{"compound": "Au3 Ga1 In1 Sn1", "space_group": "P21/m", "system": "neutral Au vacancy (next to 3 Au, 3 Ga, 3 In and 1 Sn), 24-atom cell", "method": "r²SCAN", "mean outward relaxation of the nearest neighbours around the defect [Å]": -0.054, "maximum host-atom displacement [Å]": 0.221}
{"compound": "Bi1 Ca4 N1 Se1", "space_group": "Cmcm", "system": "neutral Ca vacancy (site 3 of 3), 28-atom cell", "method": "r²SCAN", "mean outward relaxation of the nearest neighbours around the defect [Å]": 0.087, "maximum host-atom displacement [Å]": 0.366}
{"compound": "Hf4Ta2Al3C3", "space_group": "C2/c", "system": "neutral Al vacancy (site 1 of 2), 24-atom cell", "method": "r²SCAN", "mean outward relaxation of the nearest neighbours around the defect [Å]": -0.065, "maximum host-atom displacement [Å]": 0.209}
{"compound": "BaCuN", "space_group": "P42/mmc", "system": "neutral N vacancy, 24-atom cell", "method": "r²SCAN", "mean outward relaxation of the nearest neighbours around the defect [Å]": 0.046, "maximum host-atom displacement [Å]": 0.046}
{"compound": "Al1 In6 Sb7", "space_group": "R3", "system": "neutral Sb vacancy (site 3 of 3), 42-atom cell", "method": "r²SCAN", "mean outward relaxation of the nearest neighbours around the defect [Å]": -0.272, "maximum host-atom displacement [Å]": 0.545}
{"compound": "Ag1 Ni8 Y3", "space_group": "Cm", "system": "neutral Y vacancy (next to 1 Ag, 12 Ni and 3 Y), 36-atom cell", "method": "r²SCAN", "mean outward relaxation of the nearest neighbours around the defect [Å]": -0.071, "maximum host-atom displacement [Å]": 0.613}
{"compound": "Ag1 Mo5 Nb1 Pt1", "space_group": "Pmm2", "system": "neutral Mo antisite on the Nb site, 32-atom cell", "method": "r²SCAN", "mean outward relaxation of the nearest neighbours around the defect [Å]": -0.018, "maximum host-atom displacement [Å]": 0.040}
{"compound": "S1 Se1 Te2 Zn4", "space_group": "R3m", "system": "neutral S antisite on the Te site (site 1 of 2), 32-atom cell", "method": "HSE06", "mean outward relaxation of the nearest neighbours around the defect [Å]": -0.203, "maximum host-atom displacement [Å]": 0.268}
{"compound": "ZrRuAu2", "space_group": "P4/mmm", "system": "neutral Au-on-Ru antisite, 32-atom cell", "method": "r²SCAN", "mean outward relaxation of the nearest neighbours around the defect [Å]": 0.053, "maximum host-atom displacement [Å]": 0.124}
{"compound": "Zn2TiO4 (zinc orthotitanate)", "space_group": "Fd-3m", "system": "neutral Ti vacancy, 28-atom cell", "method": "r²SCAN", "mean outward relaxation of the nearest neighbours around the defect [Å]": 0.284, "maximum host-atom displacement [Å]": 0.293}
{"compound": "Cr4 Mo1 Nb1", "space_group": "F-43m", "system": "neutral Mo antisite on the Cr site, 24-atom cell", "method": "r²SCAN", "mean outward relaxation of the nearest neighbours around the defect [Å]": 0.068, "maximum host-atom displacement [Å]": 0.072}
{"compound": "S4 Ta1 W1", "space_group": "Pmmn", "system": "neutral S vacancy (next to 2 Ta and 1 W), 24-atom cell", "method": "r2SCAN+D3(BJ)", "mean outward relaxation of the nearest neighbours around the defect [Å]": -0.100, "maximum host-atom displacement [Å]": 0.113}
{"compound": "C2 Si1 Ta2 Ti1", "space_group": "I4mm", "system": "neutral Ta vacancy (5-fold site), 30-atom cell", "method": "r²SCAN", "mean outward relaxation of the nearest neighbours around the defect [Å]": 0.064, "maximum host-atom displacement [Å]": 0.701}
{"compound": "Ru4Zn2SnGe", "space_group": "P4/mmm", "system": "neutral Zn vacancy (14-fold site), 32-atom cell", "method": "r²SCAN", "mean outward relaxation of the nearest neighbours around the defect [Å]": 0.005, "maximum host-atom displacement [Å]": 0.076}
{"compound": "Co1 Fe1 Ni1 Pt1", "space_group": "I-4m2", "system": "neutral Ni antisite on the Co site, 32-atom cell", "method": "r²SCAN", "mean outward relaxation of the nearest neighbours around the defect [Å]": -0.005, "maximum host-atom displacement [Å]": 0.018}
{"compound": "MgScZn3", "space_group": "P21/m", "system": "neutral Zn vacancy (3-fold site), 40-atom cell", "method": "r²SCAN", "mean outward relaxation of the nearest neighbours around the defect [Å]": -0.038, "maximum host-atom displacement [Å]": 0.318}